When GaAlNP (space group Pmm2) is calculated with MACE-MPA-0 (machine-learned potential), the bulk modulus K is 101 GPa.
When Ga3InP2Sb2 (space group Cm) is calculated with SevenNet-0 (machine-learned potential), the bulk modulus K is 48 GPa.